crystal	system	theory	electronic density of states near the Fermi level (within about 0.4 eV) [states/eV per atom]	degree of spin polarisation around E_F [%]	total spin magnetic moment of the cell [μB]	largest single-site spin moment (m_max) [μB]
tetragonal rutile vanadium(IV) oxide	zirconium replacing vanadium (Zr_V), 1-in-8 replacement	GGA-PBE	0.458	87.79	7	0.906